MACE-MPA-0 (machine-learned potential) predicts that Ga₂AgTi (P4/mmm, tetragonal) (remark: without LO-TO splitting) has a highest zone-center phonon of 199 cm-1. DFT (r2SCAN) gives BiGa₂Rh₄V₄Sb (I4̄, tetragonal) (remark: without LO-TO splitting) a highest zone-center phonon of 276 cm-1. rVV10 gives PbHgS₂ (P4̄m2, tetragonal) (1 GPa) (remark: without LO-TO splitting) a highest zone-center phonon of 247 cm-1. PET-MAD-S 1.6 (machine-learned potential) gives Cd₂GeSiAs₄ (I4̄2m, tetragonal) (remark: without LO-TO splitting) a highest zone-center phonon of 375 cm-1.